DFT results

Crystal; Symmetry; Method; Result
MoCr₂Pd₉; #123; DFT-r2SCAN; "closest Cr–Pd contact distance 2.72 Å; closest Mo–Pd contact distance 2.73 Å; Pd–Pd nearest-neighbor distance 2.73 Å"
CsBrO₄; #141; DFT-r2SCAN; "closest Br–O contact distance 1.62 Å; closest Cs–O contact distance 3.16 Å"
LiAgGa₂Te₄; #82; r2SCAN+rVV10; "closest Ga–Te contact distance 2.62 Å; closest Li–Te contact distance 2.72 Å; closest Ag–Te contact distance 2.78 Å"
MgFeInO₄; #74; r2SCAN+U; "closest Fe–O contact distance 1.92 Å; closest Mg–O contact distance 2.09 Å; closest In–O contact distance 2.15 Å"